DFT results

RbAlPH in P63mc, hexagonal, biaxial ε_∥ = +3%, (0001) plane by SCAN -> ΔE vs. the undeformed cell 12.92 meV per atom, avg. in-plane stress (+ = tension) 3.041 GPa
SrSc2O4 in Ama2, +0.5% biaxial strain in the (010) plane by r2SCAN+SOC -> ΔE vs. the undeformed cell 0.261 meV per atom, avg. in-plane stress (+ = tension) 0.493 GPa
In4N3As in P3m1, trigonal, ε_[0001] = -2.4%, uniaxial by HISS -> ΔE vs. the undeformed cell 5.895 meV per atom, uniaxial stress σ (positive in tension) -4.285 GPa
In3Al2P5 in I-4m2, +2% biaxial strain in the (001) plane by GFN1-xTB (tight binding) -> ΔE vs. the undeformed cell 4.537 meV per atom, avg. in-plane stress (+ = tension) 1.483 GPa
Al4AsSb3 in P-4m2, tetragonal, ε_[100] = +2%, uniaxial by TPSS -> ΔE vs. the undeformed cell 2.791 meV per atom, uniaxial stress σ (positive in tension) 1.598 GPa
ScSb2Se2S2Br in C2/m, monoclinic, ε_[010] = +2%, uniaxial by rVV10 -> ΔE vs. the undeformed cell 2.279 meV per atom, uniaxial stress σ (positive in tension) 1.407 GPa
In3AlAs2Sb2 in Cmm2, orthorhombic, +1% [010] uniaxial strain, lateral dimensions fixed by SevenNet-l3i5 (machine-learned potential) -> ΔE vs. the undeformed cell 0.683 meV per atom, uniaxial stress σ (positive in tension) 0.699 GPa
LaPtI in P-3m1, trigonal, biaxial ε_∥ = +0.75%, (0001) plane by rev-vdW-DF2 -> ΔE vs. the undeformed cell 0.718 meV per atom, avg. in-plane stress (+ = tension) 0.496 GPa
MgTaCo2 in P4/mmm, tetragonal, biaxial ε_∥ = -0.8%, (001) plane by HISS (remark: doubtful) -> ΔE vs. the undeformed cell 1.439 meV per atom, avg. in-plane stress (+ = tension) -1.980 GPa
red zinc diphosphide, -2.25% [001] uniaxial strain, lateral dimensions fixed by r2SCAN -> ΔE vs. the undeformed cell 4.269 meV per atom, uniaxial stress σ (positive in tension) -3.127 GPa
Cs2SnCl2I2 in I4/mmm, tetragonal, biaxial ε_∥ = +0.8%, (100) plane by PBEsol -> ΔE vs. the undeformed cell 0.482 meV per atom, avg. in-plane stress (+ = tension) 0.268 GPa
GeSi7 in P-4m2, tetragonal, +4.5% (001) biaxial strain, out-of-plane dimension fixed by Tersoff (force field) -> ΔE vs. the undeformed cell 49.84 meV per atom, avg. in-plane stress (+ = tension) 7.946 GPa
SnGeO4 in I-4m2, tetragonal, biaxial ε_∥ = -1.6%, (001) plane by PBEsol -> ΔE vs. the undeformed cell 4.945 meV per atom, avg. in-plane stress (+ = tension) -3.953 GPa
AlB4N5 in I-4, tetragonal, biaxial ε_∥ = +4.5%, (001) plane by GFN1-xTB (tight binding) -> ΔE vs. the undeformed cell 45.52 meV per atom, avg. in-plane stress (+ = tension) 22.18 GPa
SnSiGe2 in Pmm2, -1.6% uniaxial strain along [100] by LDA -> ΔE vs. the undeformed cell 1.975 meV per atom, uniaxial stress σ (positive in tension) -1.676 GPa
ScAuGe in F-43m, cubic, ε_[111] = -0.8%, uniaxial by LDA -> ΔE vs. the undeformed cell 0.659 meV per atom, uniaxial stress σ (positive in tension) -1.327 GPa
HfTi2S6 in P-31m, trigonal, biaxial ε_∥ = -1.5%, (0001) plane by vdW-DF-cx -> ΔE vs. the undeformed cell 5.189 meV per atom, avg. in-plane stress (+ = tension) -2.763 GPa
copper thiophosphate (Cu3PS4) in Pmn21, orthorhombic, biaxial ε_∥ = +0.8%, (001) plane by PET-MAD-S 1.6 (machine-learned potential) -> ΔE vs. the undeformed cell 1.035 meV per atom, avg. in-plane stress (+ = tension) 1.245 GPa
ferroelectric LiNbO3 in R3c, -1% biaxial strain in the (0001) plane by PET-OMat-S+D3(BJ) (machine-learned potential) -> ΔE vs. the undeformed cell 1.446 meV per atom, avg. in-plane stress (+ = tension) -2.308 GPa
PdCu2 in C2/m, monoclinic, ε_[100] = +2.4%, uniaxial by MACE-MPA-0 (machine-learned potential) -> ΔE vs. the undeformed cell 2.245 meV per atom, uniaxial stress σ (positive in tension) 2.320 GPa
C40 chromium disilicide in P6222, hexagonal, ε_[0001] = -3.6%, uniaxial by PBEsol -> ΔE vs. the undeformed cell 20.35 meV per atom, uniaxial stress σ (positive in tension) -16.01 GPa
MgHg3SeTe3 in R3m, rhombohedral, biaxial ε_∥ = +1.6%, (0001) plane by PET-OMat-S (machine-learned potential) -> ΔE vs. the undeformed cell 3.529 meV per atom, avg. in-plane stress (+ = tension) 1.006 GPa
HfZr2SiC4 in P3m1, trigonal, biaxial ε_∥ = -0.75%, (11-20) plane by PBEsol -> ΔE vs. the undeformed cell 1.287 meV per atom, avg. in-plane stress (+ = tension) -1.873 GPa
YScAl2N4 in P2/m, monoclinic, biaxial ε_∥ = +3.6%, (001) plane by PBEsol -> ΔE vs. the undeformed cell 39.57 meV per atom, avg. in-plane stress (+ = tension) 15.90 GPa